SnBiInTe4 (R3m) by rev-vdW-DF2 -> E_form -0.25 eV/atom
NiSi2 (Fm-3m) by PET-OMAD-S (machine-learned potential) (remark: without LO-TO splitting) -> top zone-centre optical mode 315 cm⁻¹
Ag2GaAlO4 (P-3m1, trigonal) by DFT (PBE) -> E_form -1.60 eV/atom
arsenic, two-dimensional (2D) nanosheet, +3% in-plane uniaxial strain perpendicular to the shortest lattice vector by revTPSS (remark: doubtful) -> CBM effective mass 0.37 m_e
h-boron nitride, -1.2% (0001) biaxial strain by DFT-LDA -> total energy per atom referenced to zero strain 9.172 meV atom⁻¹, average in-plane stress (σxx + σyy)/2 (tensile > 0) -14.40 GPa
Ba2TiTaO6 (P4/mmm, tetragonal), (100) in-plane biaxial strain of +2%, no out-of-plane cell relaxation by DFT (PBEsol) -> calculated energy gap 0.00 eV
InGaP2 (P3m1) by DFT-LDA -> E_form -0.28 eV/atom
V2MnCoAs2 (R3m) by DFT (PBE) -> ρ 7.196 g/cm³, mean NN distance 2.359 Å, unit-cell edge length a 3.920 Å, c lattice constant 19.01 Å, average of the 4 shortest interatomic distances from the As site 2.393 Å